First-principles data

At the r²SCAN level, tetragonal Al2AuPdSr in P4/nmm, No. 129 shows an EFG tensor eigenvalue Vzz for Au of 7.38 ×10²¹ V/m², a (Vxx − Vyy)/Vzz at the Au site of 0.00, a magnitude of CQ(Au) of 97.6 MHz and a highest Au NQR frequency of 48.8 MHz. According to r²SCAN, monoclinic Pt2Rh6Ta in C2/m, No. 12 has an EFG tensor eigenvalue Vzz for Ta of 2.36 ×10²¹ V/m², a (Vxx − Vyy)/Vzz at the Ta site of 0.78, a magnitude of CQ(Ta) of 181 MHz, a highest Ta NQR frequency of 36.3 MHz, an EFG tensor eigenvalue Vzz for Pt of -3.36 ×10²¹ V/m² and a (Vxx − Vyy)/Vzz at the Pt site of 0.16. According to r²SCAN, monoclinic Zn8Au2Pt in C2/m, No. 12 has an EFG tensor eigenvalue Vzz for Pt of -13.7 ×10²¹ V/m², a (Vxx − Vyy)/Vzz at the Pt site of 0.37, an EFG tensor eigenvalue Vzz for Au of 9.89 ×10²¹ V/m², a (Vxx − Vyy)/Vzz at the Au site of 0.50, a magnitude of CQ(Au) of 131 MHz and a highest Au NQR frequency of 68.1 MHz. At the r²SCAN level, triclinic AuAgBr2F3 in P-1, No. 2 shows an EFG tensor eigenvalue Vzz for Au of -6.73 ×10²¹ V/m², a (Vxx − Vyy)/Vzz at the Au site of 0.06, a magnitude of CQ(Au) of 89.1 MHz and a highest Au NQR frequency of 44.6 MHz. At the r²SCAN level, hexagonal In3AuIr2Y3 in P-62m, No. 189 shows an EFG tensor eigenvalue Vzz for Au of 12.4 ×10²¹ V/m², a (Vxx − Vyy)/Vzz at the Au site of 0.00, a magnitude of CQ(Au) of 164 MHz and a highest Au NQR frequency of 81.8 MHz. At the r²SCAN level, monoclinic ZnAuBa in C2/m, No. 12 shows an EFG tensor eigenvalue Vzz for Au of 18.7 ×10²¹ V/m² and a (Vxx − Vyy)/Vzz at the Au site of 0.30. At the r²SCAN level, orthorhombic ZnAuLa3 in Cmcm, No. 63 shows an EFG tensor eigenvalue Vzz for Au of -2.17 ×10²¹ V/m², a (Vxx − Vyy)/Vzz at the Au site of 0.31, a magnitude of CQ(Au) of 28.7 MHz and a highest Au NQR frequency of 14.6 MHz. According to r²SCAN, monoclinic GaIr2Ti8 in C2/m, No. 12 has an EFG tensor eigenvalue Vzz for Ir of 4.52 ×10²¹ V/m², a (Vxx − Vyy)/Vzz at the Ir site of 0.06, a magnitude of CQ(Ir) of 89.2 MHz and a highest Ir NQR frequency of 44.6 MHz. According to r²SCAN+rVV10, AuIn2Se in Cmc21 has an EFG tensor eigenvalue Vzz for Au of 18.1 ×10²¹ V/m², a (Vxx − Vyy)/Vzz at the Au site of 0.29, a magnitude of CQ(Au) of 239 MHz and a highest Au NQR frequency of 121 MHz. According to r²SCAN+rVV10, La2AuScTe5 in Cmc21 has an EFG tensor eigenvalue Vzz for Au of 12.7 ×10²¹ V/m², a (Vxx − Vyy)/Vzz at the Au site of 0.49, a magnitude of CQ(Au) of 168 MHz and a highest Au NQR frequency of 87.5 MHz. According to r²SCAN+rVV10, tetragonal IrRhSr2Si2 in P-4m2, No. 115 has an EFG tensor eigenvalue Vzz for Rh of 1.44 ×10²¹ V/m². At the r²SCAN level, tetragonal PtRh4Y5 in P4/mmm, No. 123 shows an EFG tensor eigenvalue Vzz for Pt of -3.13 ×10²¹ V/m² and a (Vxx − Vyy)/Vzz at the Pt site of 0.00.